DFT results

Compound & Space group & Case & Functional & a-axis lattice constant [angstrom] & Cell parameter along the c axis [angstrom] & Mean distance between the dopant and its 12 nearest neighbours [angstrom] & Relative change in mean atomic volume [%] \\
\hline
VPd$_3$Au$_{12}$ & P4/mmm & Co$_{\mathrm{Pd}}$ (site 2 of 2), 1/6 substitution & DFT (r2SCAN) & 4.045 & 16.44 & 2.862 & -0.264 \\